Simulation summary

Crystal; Space group; System; lab value; Functional; Remark; Result
hexagonal MoP; -; -; -; PBEsol; -; "density of states within about 0.2 eV of the Fermi level 0.385 states/eV per atom; mean Fermi velocity 6.291 10⁵ m/s; shear modulus (Hill average) 145.9 GPa; Young's modulus (Hill average) 363.5 GPa; elastic constant C11 366.9 GPa; elastic constant C12 132.2 GPa"
YAs; Fm-3m; on the lattice of YSb; -; PBEsol; -; density of states within about 0.2 eV of the Fermi level 0.100 states/eV per atom
D022 TiAl₃; -; +1.6% [001] uniaxial strain; -; LDA; -; "density of states within about 0.2 eV of the Fermi level 0.394 states/eV per atom; mean Fermi velocity 4.978 10⁵ m/s; energy relative to the unstrained cell 2.627 meV/atom; uniaxial stress, positive in tension 3.646 GPa"
hcp Mg; P63/mmc; +3% biaxial strain in the (0001) plane, other dimensions held; -; PBE; -; "density of states within about 0.2 eV of the Fermi level 0.450 states/eV per atom; mean Fermi velocity 9.317 10⁵ m/s; Drude plasma energy (mean over directions) 7.640 eV; Drude plasma energy (in the basal plane) 7.539 eV; Drude plasma energy (along c) 7.839 eV; resistivity times mean free path, ρλ (mean over directions) 9.718 10⁻¹⁶ Ω m²"
SrNi₂Ge₂; I4/mmm; -; -; RPBE; -; density of states within about 0.2 eV of the Fermi level 0.628 states/eV per atom
CaNi2Ge2; I4/mmm; -; -; MS2; -; density of states within about 0.2 eV of the Fermi level 0.597 states/eV per atom
LiAg₇; Fm-3m; -; -; r2SCAN; -; "density of states within about 0.2 eV of the Fermi level 0.278 states/eV per atom; shear modulus (Hill average) 33.36 GPa; Young's modulus (Hill average) 89.15 GPa; elastic constant C11 114.7 GPa; elastic constant C12 78.58 GPa; elastic constant C44 50.31 GPa"
AuAgLi₂; Fm-3m; lattice fixed to that of AuAgZn₂; -; r2SCAN+rVV10; -; "density of states within about 0.2 eV of the Fermi level 0.252 states/eV per atom; mean Fermi velocity 10.12 10⁵ m/s"
rock-salt TiN; Fm-3m; -2.4% uniaxial strain along [110]; unstrained TiN (Fm-3m): plasma energy 7 eV; r2SCAN; -; "density of states within about 0.2 eV of the Fermi level 0.402 states/eV per atom; mean Fermi velocity 7.292 10⁵ m/s; Drude plasma energy (mean over directions) 7.934 eV; resistivity times mean free path, ρλ (mean over directions) 5.969 10⁻¹⁶ Ω m²; energy relative to the unstrained cell 8.289 meV/atom; uniaxial stress, positive in tension -11.99 GPa"
ZrMo₂ Laves phase; -; (001) in-plane biaxial strain of +2.4%; -; RPBE; -; density of states within about 0.2 eV of the Fermi level 0.572 states/eV per atom
Nb₃Sb; Pm-3n; -; -; PBEsol; doubtful; density of states within about 0.2 eV of the Fermi level 0.484 states/eV per atom
A15 Nb₃Sn; -; (001) in-plane biaxial strain of +1%; -; LDA; -; density of states within about 0.2 eV of the Fermi level 1.344 states/eV per atom
rock-salt LaP; Fm-3m; -0.75% [001] uniaxial strain; -; PBE+D3; -; "density of states within about 0.2 eV of the Fermi level 0.096 states/eV per atom; energy relative to the unstrained cell 0.838 meV/atom; uniaxial stress, positive in tension -1.294 GPa"
Ta₂RuAg; I4/mmm; -; -; PBE; -; "density of states within about 0.2 eV of the Fermi level 0.714 states/eV per atom; mean Fermi velocity 4.967 10⁵ m/s"
hexagonal close-packed Os; -; (0001) in-plane biaxial strain of +1.6%; -; r2SCAN; -; "density of states within about 0.2 eV of the Fermi level 0.585 states/eV per atom; mean Fermi velocity 7.985 10⁵ m/s; energy relative to the unstrained cell 19.03 meV/atom; mean in-plane stress, positive in tension 13.07 GPa"
CuIr; P-3m1; -; -; r2SCAN; -; "density of states within about 0.2 eV of the Fermi level 0.815 states/eV per atom; mean Fermi velocity 4.342 10⁵ m/s; Drude plasma energy (mean over directions) 6.486 eV; Drude plasma energy (in the basal plane) 6.582 eV; Drude plasma energy (along c) 6.289 eV; resistivity times mean free path, ρλ (mean over directions) 6.723 10⁻¹⁶ Ω m²"
BeNi; Pm-3m; -; -; PBE; -; "density of states within about 0.2 eV of the Fermi level 0.493 states/eV per atom; mean Fermi velocity 4.456 10⁵ m/s"
HfNbC₂; R-3m; lattice fixed to that of HfZrC₂; -; LDA; -; "density of states within about 0.2 eV of the Fermi level 0.339 states/eV per atom; mean Fermi velocity 6.046 10⁵ m/s"
VNb₂CN₂; I4/mmm; -; -; WC; -; density of states within about 0.2 eV of the Fermi level 0.536 states/eV per atom
ScGa2YN4; Cmmm; -; -; LDA; -; density of states within about 0.2 eV of the Fermi level 0.108 states/eV per atom
rock-salt ScAs; -; (001) in-plane biaxial strain of -2%; -; PBEsol; -; "density of states within about 0.2 eV of the Fermi level 0.137 states/eV per atom; Drude plasma energy (mean over directions) 3.289 eV; Drude plasma energy (in the basal plane) 3.331 eV; Drude plasma energy (along c) 3.202 eV; resistivity times mean free path, ρλ (mean over directions) 34.79 10⁻¹⁶ Ω m²; resistivity times mean free path, ρλ (in the basal plane) 33.93 10⁻¹⁶ Ω m²"
γ-VH₂; -; -; -; PW91; -; "density of states within about 0.2 eV of the Fermi level 0.463 states/eV per atom; mean Fermi velocity 3.489 10⁵ m/s"
LaIrSi₃; I4mm; (001) in-plane biaxial strain of -1%; -; PBE; -; "density of states within about 0.2 eV of the Fermi level 0.322 states/eV per atom; energy relative to the unstrained cell 2.570 meV/atom; mean in-plane stress, positive in tension -2.257 GPa"
CrB-type NbB; -; -; -; r2SCAN; -; "density of states within about 0.2 eV of the Fermi level 0.230 states/eV per atom; mean Fermi velocity 5.875 10⁵ m/s; Drude plasma energy (mean over directions) 4.928 eV; resistivity times mean free path, ρλ (mean over directions) 14.12 10⁻¹⁶ Ω m²"